First-principles data

a mean-field microkinetic model on rev-vdW-DF2 (worse than guessing on published processes) gives Ir-on-Ir(111) thermal ALD (precursor: Ir(acac)(CO)₂, first co-reactant: O₂, second co-reactant: NH₃) (doses: 10 Pa for 2 s then 100 Pa for 10 s then 100 Pa for 10 s, with 5 s purges, acac: acetylacetonate) (remark: this model missed its lab check; the model has no sink for the precursor's carbon, so any that stays limits growth; self-limited growth) a net Ir growth per cycle (200 °C) of 3.0 atoms/nm² and a net Ir growth per cycle (300 °C) of 3.7 atoms/nm².